TS for inward diffusion of C at Rh(111), 1.8 × 10¹⁴ C atoms/cm², between the preferred subsurface site in the top 2.15 Å and the preferred site 2.15–4.3 Å deep / rev-vdW-DF2 / height of C above the clean surface's top atoms: -2.25 Å / distance from C to the nearest Rh: 1.81 Å / Bader charge of C: -0.35 e
gas-phase reaction Ba(NEtMe)2 → BaH(NEtMe) + MeN=CHMe / PBE0-D3(BJ) (remark: not checked against measurements; the saddle lies below the separated products) / activation enthalpy at 298 K (one step): 97.6 kJ/mol / activation entropy at 298 K and 1 bar (one step): 3 J/(mol K)